First-principles data

According to r²SCAN+rVV10, In4Sn3O12 (001) covered by CuSe2 (010) (remark: this method failed a lab check: work of separation) has a work of separation of 0.78 J/m².